Calculated properties

At the PBE level, Ir4GeSi3 in Pm shows a ⟨d⟩ from the Ir site to its 10 NNs of 2.688 Å.
According to PBEsol, ordered PtIrGe0.5Si1.5 in #6 has a ⟨d⟩ from the Ir site to its 10 NNs of 2.660 Å.
According to PBEsol, Ir2PdNiGe4 in #6 has a ⟨d⟩ from the Ir site to its 10 NNs of 2.671 Å.
At the PBEsol level, IrPtNi6Si8 in #6 shows a ⟨d⟩ from the Ir site to its 10 NNs of 2.541 Å.
According to PBE, IrPdCo2Ge4 in Pm has a ⟨d⟩ from the Ir site to its 10 NNs of 2.663 Å.